Computed values

Cr (space group Pm-3n), dilute Ni dopant
functional: r²SCAN
volume change per Ni atom substituting for Cr: -1.5 Å^3